DFT results

At the PBE level, an iodine substitutional on selenium (next to 2 Cd and 2 Hg) in Cd<sub>3</sub>HgS<sub>2</sub>Se<sub>2</sub> (space group Pmm2) (1 out of 8) shows a cell parameter a of 4.315 Å, a length of lattice vector b of 8.717 Å, a c lattice constant of 6.146 Å, an average distance from the dopant site to its 4 nearest neighbors of 3.070 Å and a relative change in volume per atom of 2.709 %. According to PBE, As substituting for S in ZnCr2S4 (space group I41/amd) (1 in 16) has a cell parameter a of 7.116 Å, a c lattice constant of 10.02 Å, an average distance from the dopant site to its 4 nearest neighbors of 2.456 Å and a relative change in volume per atom of 0.400 %. According to PBEsol, a neutral tantalum vacancy in Ta<sub>2</sub>NbC<sub>3</sub> (space group P-3m1) (24 atoms per supercell) has a mean outward displacement of first-shell atoms from the defect site of 0.038 Å and a largest displacement magnitude among host-lattice atoms of 0.111 Å. According to PBE, the (0001) surface plane of lonsdaleite Si (9.5 Å thick hydrogen-passivated film) has a slab thickness between the outermost non-H nuclei of 7.106 Å and a shortest distance between non-H atoms of 2.355 Å. According to PBE, a (001)-oriented film of Co (roughly 9 angstroms thick) has a net spin moment of 1.71 Bohr magnetons per atom. At the HSE06@PBE level, a 2D sheet of In<sub>4</sub>Ga<sub>2</sub>TeSe<sub>5</sub> (space group Cm) (1-layer) shows a computed minimum direct band gap of 1.834 eV. According to PBEsol, PdNiGe<sub>2</sub> (space group P2<sub>1</sub>/m) has a smallest interatomic separation of 2.327 Å. According to PBEsol, Sr2H3NO6 (space group P-62m) has a heat of formation of -1.68 eV atom⁻¹.